Calculated properties

- Ge2 Hf1 Ru4 Si2 Zr2 (Immm): HSEsol mean density of states in a window of roughly ±0.4 eV centred on E$_F$ 0.399 states/eV per atom
- Co8 Ga4 Nb1 Ta3 (Pm-3m), (001)-layered antiferromagnetic order: r²SCAN (remark: doubtful: the cells may differ in a second way, such as a distortion that only some of them made, so their differences needn't come from the stated change) mean density of states in a window of roughly ±0.4 eV centred on E$_F$ 0.454 states/eV per atom